1T-ZrS₂ by HSE06 => calculated band gap 1.67 eV; vs expt.: band gap = 1.68 eV (1T)
Zn3(BO3)2 (Pnnm) by r²SCAN => net moment 0.00 μB/atom